Calculated properties

Within HISS, Cu2SnS3 (space group Cc) (-0.5% axial strain in the [001] direction) is found to have a calculated energy gap of 1.41 eV.
Ag2CdSiSe4 (space group I-42m) was studied in PBEsol, where its V/N equals 25.0 Å^3/atom.